Computed values

When an O vacancy decorated with 2 H near the interface of amorphous SiO2 on amorphous InGaZnO4 (model no. 2) (6.6 Å into the amorphous InGaZnO4 from interface 1) is calculated with DFT (r2SCAN) (remark: one site in one model; shallow levels aren't counted; the passivant doesn't stay bonded at the defect; includes a wider rearrangement of the stack), the charge state stable throughout the band gap of amorphous InGaZnO4 is 4 e.

When V_O + F near the interface of a-HfO2 on a-InGaZnO4 (0.8 Å into the amorphous InGaZnO4 from interface 1) is calculated with HISS (remark: one site in one model; shallow levels aren't counted; includes a wider rearrangement of the stack), the charge state stable throughout the band gap of amorphous InGaZnO4 is 1 e.

When an O vacancy with added H near the interface of amorphous Al2O3 on amorphous InGaZnO4 (2.0 Å into the amorphous Al2O3 from interface 1) is calculated with DFT (r2SCAN) (remark: one site in one model; shallow levels aren't counted; the passivant doesn't stay bonded at the defect; includes a wider rearrangement of the stack; its depth differs with its charge), the charge state stable throughout the band gap of amorphous InGaZnO4 is 3 e.